{"compound": "In3GaAlP5", "space_group": "Imm2", "method": "DFT (PBEsol)", "ΔE_f [eV per atom]": -0.31}